Computed values

Task: estimate the r2SCAN with semicore states result for a Ga atom (bonded to 4 O at 1.84 to 1.95 Å) in amorphous InGaZnO₄ with a low mass density of 4.75 g cm⁻³ (defect-free, quenched sample 5) (remark: such values missed their lab check; a learned potential made the glass).
Answer: ⁷¹Ga quadrupolar coupling constant C_Q 38.8 MHz